Computed values

Within r²SCAN, copper iridium oxide (Cu<sub>3</sub>IrO<sub>5</sub>) (P2<sub>1</sub>, monoclinic) is found to have a largest atomic moment of 0.57 μB, a magnetisation of 0.00 T, a size of the spin polarisation at Fermi level of 0.00 % and a lead of parallel spins over the best other order of -65 meV per magnetic atom.
Within r²SCAN+rVV10, the (211) surface plane of Rb<sub>2</sub>HfTeO<sub>6</sub> (Fm-3m, cubic) is found to have a surface energy of 1.37 J/m².
Cr<sub>3</sub>SiTe<sub>3</sub> (Cm, monoclinic) was studied in r²SCAN, where its largest atomic moment equals 3.66 μB, its magnetisation equals 0.24 T, its size of the spin polarisation at Fermi level equals 6 % and its lead of parallel spins over the best other order equals -120 meV per magnetic atom.
Within r²SCAN, Sc2MoO5 (C2/c) is found to have a largest atomic moment of 1.09 μB, a magnetisation of 0.00 T and a lead of parallel spins over the best other order of -1 meV per magnetic atom.